DFT results

PtSn3S8 (R-3m) (at 300 K) was studied in r²SCAN+rVV10, where its a-axis κ<sub>ph</sub> within one 100 nm crystallite equals 10 W/mK, its intragranular κ<sub>lat</sub> along the b axis (grain size 100 nm) equals 10 W/mK and its c-axis lattice thermal conductivity of a single 100 nm grain equals 0.90 W/mK. Co1 O6 Te1 Zn1 (No. 163) (600 K) was studied in r²SCAN+U, where its lattice thermal conductivity κ<sub>L</sub> in the a direction equals 3.5 W/mK, its b-axis lattice thermal conductivity equals 3.5 W/mK and its c-axis phonon thermal conductivity k<sub>ph</sub> equals 2.3 W/mK. Holes in ZnAu2F8 (P21/c) was studied in r²SCAN + SOC (remark: The holes are so heavy that they may hop rather than move in bands, which the calculation assumes), where its Seebeck coefficient at 300 K and a carrier concentration of 1e+18 cm⁻³ equals 803 uV/K, its Seebeck coefficient at 300 K and a carrier concentration of 1e+19 cm⁻³ equals 604 uV/K, its Seebeck coefficient at 300 K and a carrier concentration of 1e+20 cm⁻³ equals 406 uV/K and its Seebeck coefficient at 300 K and a carrier concentration of 1e+21 cm⁻³ equals 208 uV/K. alpha-Zn<sub>2</sub>V<sub>2</sub>O<sub>7</sub> was studied in DFT (r2SCAN), where its average linear CTE at 1000 K equals 3.1 ×10⁻⁶ K⁻¹ and its average linear CTE at 1300 K equals 3.2 ×10⁻⁶ K⁻¹.